Task: estimate the PET-OMat-S (machine-learned potential) result for orthorhombic HgZn2SSe2 [Imm2, #44].
Answer: bulk modulus 54 GPa

Task: estimate the MEAM (force field) result for Cr5Co [Cmmm].
Answer: volume 11.6 Å³ per atom

Q: What does PBEsol give for In substituting for Ge in La2NiGeO6 [C2/m] (1 in 4) (remark: not the ground state)?
A: The net spin moment of the cell is 7 μB and the largest spin moment on one atom is 1.484 μB.

Q: What does HSE06 give for the (11-20) surface of Au4In3Sb3 [P3m1] (9.1 Å film)?
A: The density of states within about 0.2 eV of the Fermi level is 0.322 states/eV per atom.

Task: estimate the r²SCAN+D4 result for a neutral arsenic vacancy (site 3 of 3) in rhombohedral In6PAs5 [R3, #146] (48-atom host supercell).
Answer: computed widest gap near the Fermi level 0.807 eV and computed gap between filled and empty levels 0.000 eV

Task: estimate the HSE06 result for the (11-20) surface of InGa3P3As [R3m] (4.0 Å film).
Answer: mean distance to the nearest neighbour 2.336 Å, distance between the film's outermost nuclei 2.968 Å and shortest distance between two atoms 2.285 Å

Task: estimate the PBEsol0 result for a neutral Nb-on-Fe antisite in Sr2FeNbO6 [P21/c] (40-atom cell) (remark: not the ground state).
Answer: computed widest gap near the Fermi level 1.498 eV, computed gap between filled and empty levels 0.000 eV, net spin moment of the cell 13 μB and largest spin moment on one atom 4.030 μB
Experimentally, undoped Sr2FeNbO6 (cubic double perovskite, Fm-3m) has a band gap of 2.06 eV.

Task: estimate the r2SCAN result for a neutral Sc vacancy in ScHfPt4In2 [P-6m2] (32-atom cell).
Answer: mean outward shift of the defect site's first shell of neighbours -0.026 Å and largest shift of a host atom 0.153 Å

Q: What does PBEsol give for a film, in (10-11) orientation, of MgPd6Ga8 (ca. 12 Å thick, in the ordered crystal's own setting, outermost Ga sites occupied by Sn)?
A: The work function is 4.55 eV.

Q: What does rMS-RPBEl give for a monoclinic In3AsS3(010) slab [Cm, #8] (thickness t = 6.1 Å)?
A: The ionization potential is 5.53 eV.

Task: estimate the PET-OMat-S (machine-learned potential) result for trigonal Co2Pt3Ni [P-3m1, #164].
Answer: formation energy -0.07 eV per atom

Task: estimate the TM result for YTlSSe [P63mc] (remark: doubtful).
Answer: mean electron effective mass 0.47 electron masses